| compound | symmetry | functional | result |
|---|---|---|---|
| Cu4InP10 | R3m | r2SCAN | Cu 3d PDOS at E_F (states/eV/Cu atom) 0.24; In 5s PDOS at E_F (states/eV/In atom) 0.33; In 5p PDOS at E_F (states/eV/In atom) 0.36; P 3p PDOS at E_F (states/eV/P atom) 0.25 |
| La2Pd3Ge | Fmmm | r2SCAN | La 5d PDOS at E_F (states/eV/La atom) 0.59; La 4f PDOS at E_F (states/eV/La atom) 0.098; Pd 4d PDOS at E_F (states/eV/Pd atom) 0.33; Ge 4s PDOS at E_F (states/eV/Ge atom) 0.029; Ge 4p PDOS at E_F (states/eV/Ge atom) 1.24 |